1. Mg$_3$Si$_2$ (space group P4$_3$2$_1$2, No. 96): r²SCAN wavelength of the reflectance dip 630 nm, reflectance R(λ$_{dip}$) 61 %
2. Ti$_3$PdO (space group Pm$\bar{3}$m, No. 221): r²SCAN wavelength of the reflectance dip 450 nm, reflectance R(λ$_{dip}$) 40 %